Calculated properties

HSE predicts that MgCd2SbClI2 (Pm) has an E_f of -0.8 eV per atom.
PET-OMat-S (machine-learned potential) predicts that I4 K2 Na1 Tl1 (P2/m) has a bulk modulus K of 13 GPa.
HSE predicts that Ga1 Mg1 Pd1 Rh1 (F-43m) has a computed VBM–CBM gap of 0.0 eV.
GGA-PBEsol predicts that C40 vanadium disilicide has a lowest zone-centre optic mode frequency (negative when imaginary) of 156.4 cm^-1.